1. Ag2Au3 [P4/m], V_{Au}^0 center (next to 6 Ag and 6 Au), 30-atom supercell: hybrid DFT (HSE06) DOS within ~0.4 eV of EF 0.228 states/eV per atom